one-shot HSE06 on r²SCAN+rVV10 orbitals and geometries predicts that a free-standing (110)-cut membrane of rutile-structured TiO2 (P42/mnm) comprising 4 cationic layers (2×1 lateral supercell (A = 38 Å²), top and bottom surfaces each carrying 2 H2O) (remark: not checked against measurements; these methods wrongly put other TiO2 phases below rutile) has an energy relative to the bulk rutile (P42/mnm) phase and free H2O at 0 K of -54.3 meV per cation.